Crystal; System; Theory; Remark; Binding energy of occupied level 13 (counted from the highest, with levels of like energy grouped) [eV]; Binding energy of occupied level 14 (counted from the highest, with levels of like energy grouped) [eV]; Binding energy of occupied level 15 (counted from the highest, with levels of like energy grouped) [eV]; Binding energy of occupied level 16 (counted from the highest, with levels of like energy grouped) [eV]; Binding energy of occupied level 17 (counted from the highest, with levels of like energy grouped) [eV]; Binding energy of occupied level 18 (counted from the highest, with levels of like energy grouped) [eV]
gaseous Co(CO)2(NO)(NMe3); name: dicarbonyl(nitrosyl)(trimethylamine)cobalt; G0W0@ωB97X-D3(BJ)//ωB97X-D3(BJ); "not checked against measurements; spin-contaminated"; 14.5; 14.6; 14.8; 15.1; 15.4; 15.7